First-principles data

When Ga2Si4O11 (P1) (no spin) is calculated with r²SCAN+U, the cell volume per atom is 13.5 A^3/atom. When TaNi2Se3 (P21/m) is calculated with r²SCAN+rVV10, the E_f is -0.60 eV/atom. When ZrPt5Al (P4/mmm) is calculated with DFT (r2SCAN), the net magnetic moment μ is 0.00 Bohr magnetons per atom. When V3W (Fm-3m) is calculated with DFT (r2SCAN), the modulus of rigidity is 57 GPa and the elastic modulus is 156 GPa. We ran DFT (r2SCAN) on the (101) surface of Cr2Te4O11 (P21) and found that its γ_surf is 0.72 J/m². We ran the study of a defect (r²SCAN+rVV10, against HSE06's band edges) on interstitial H in SiTe2 (I213) and found that its energy of formation of the defect with the Fermi energy at the gap centre, in the growth limit that favours it is 1.64 eV. We ran hybrid DFT (HSE06) on SrPdO3 (Pnma) and found that its computed smallest direct gap is 2.71 eV. When Rb5Gd2Sc3O10 (C2/m) is calculated with hybrid DFT (HSE06), the computed smallest direct gap is 4.83 eV and the computed E_gap with SO coupling is 4.80 eV. We ran band alignment (HSE06, as a correction to r²SCAN+rVV10) on the (11-20) surface of BaSnF6 (R-3) (against: CdTe) and found that its HSE06 conduction band offset relative to CdTe for the most stable surface is 0.54 eV, its HSE06 hole injection barrier from CdTe at the lowest-energy surface is 5.46 eV and its barrier height min(Φe, Φh) from CdTe at the HSE06 level is 0.54 eV. When Hf2Ge2AsTe (P4mm) is calculated with DFT (r2SCAN), the E_f is -0.71 eV/atom. When Bi4V2W2O17 (P1) is calculated with r²SCAN+U, the cell volume per atom is 14.2 A^3/atom. When Ba7RuBi2 (Cmc21) is calculated with r²SCAN+rVV10, the ρ_calc is 5.57 g/cm³, the energy above the convex hull of competing phases is 100 meV atom⁻¹, the E_coh per atom is 3.25 eV/atom and the electronic density of states at the Fermi level N(EF) is 0.32 per eV per atom. When the (111) face of cubic Pt3Al (slab: large) is calculated with RPBE, the E_ads(H) from RPBE is -0.50 eV, the CO adsorption energy (RPBE) is -1.63 eV and the RPBE adsorption energy difference ΔE_H − ΔE_CO is 1.13 eV. We ran DFT (r2SCAN) on the (112) face of TiMo2B4 (Immm) and found that its γ_surf is 2.65 J/m². When LiZr2N3 (P3112) is calculated with DD-r²SCANH with spin-orbit coupling, the computed E_gap is 1.64 eV. We ran r²SCAN+U on MgV3O7 (Pnma) (remark: the magnetic order is undecided) and found that its net magnetic moment μ is 0.00 Bohr magnetons per atom. We ran DFT (r2SCAN) on Sr2HgTeO6 (P21/c) and found that its cell volume per atom is 14.4 A^3/atom. We ran DFT (r2SCAN) on CaZnWO5 (C2/c) and found that its cell volume per atom is 15.8 A^3/atom. When the (001) face of NdCuBi2 (P4/nmm) is calculated with r²SCAN+rVV10, the γ_surf is 0.95 J/m². When Ti3W2C4N (P63mc) is calculated with DFT (r2SCAN), the cell volume per atom is 10.0 A^3/atom. We ran DFT (r2SCAN) on KNaNb2Te4 (Pnnm) and found that its ε∞ (r2SCAN) is 13.34. When MnVO3 (P-1) is calculated with DFT (r2SCAN), the ρ_calc is 4.93 g/cm³ and the energy above the convex hull of competing phases is 6 meV atom⁻¹. When the (0001) face of PrAl3C3 (P-6m2) is calculated with DFT (r2SCAN), the γ_surf is 1.71 J/m². When La2NiGaO6 (C2/m) is calculated with r²SCAN+U, the cell volume per atom is 11.7 A^3/atom. We ran r²SCAN+rVV10 on the (111) face of BaSn2Bi (P4/mmm) and found that its work function is 3.46 eV. When Y2PdGa (Imma) is calculated with DFT (r2SCAN), the bulk modulus K is 80 GPa. When RbLaZnTe3 (Cmcm) is calculated with hybrid DFT (HSE06), the computed E_gap is 2.29 eV. When Sr4HfV3O12 (Pnnm) is calculated with r²SCAN+U, the net magnetic moment μ is 0.15 Bohr magnetons per atom. We ran HSE06+D3 on Sn3WTe5 (Pc) and found that its E_f is -0.21 eV/atom. When Cu4Mg4NiO9 (Imm2) is calculated with hybrid DFT (HSE06), the computed E_gap is 3.26 eV. We ran r²SCAN+rVV10 on the (21-30) face of SbTe3 (P-3m1) and found that its work function is 4.84 eV. When Be2AlSi2N5 (P21) is calculated with DFT (r2SCAN), the bulk modulus K is 227 GPa.